DFT results

Al5W [P6_322], (10-10)-oriented surface, 4.3 Å thick film / DFT-PBE / γ_surf: 1.92 J/m2
ordered Ga0.5Al0.5P [P-4m2] / DFT (LDA) / cell parameter a: 3.834 angstrom / lattice constant c: 10.83 angstrom
Mo3N2Ti [Imm2], (010)-oriented surface, 8.4 Å thick film / DFT-PBEsol / γ_surf: 2.21 J/m2
TaN, (11-20) film, about 7 Å thick / DFT-PBEsol / WF: 4.48 eV
CSi [Ama2] / DFT-PBEsol / density of states N(E) averaged over approximately E_F ± 0.2 eV: 0.190 states/eV per atom
Al4GeO8 [C2/m], (001)-oriented surface, 15.2 Å thick film / AM05 (remark: doubtful: it includes the strain energy of another functional's geometry) / γ_surf: 1.83 J/m2
Ga2InN3 [P3m1], germanium-for-gallium substitution (site 2 of 4), substituted fraction x = 1/12 / DFT-PBEsol / computed energy of the lowest unoccupied state relative to the highest occupied state: 0.000 eV
alpha-SiZr [Pnma], (010)-oriented surface, 5.7 Å thick film / DFT-PBEsol / mean nearest-neighbour distance: 2.535 angstrom / separation of the film's two opposite outermost atomic planes: 3.921 angstrom / smallest interatomic separation: 2.403 angstrom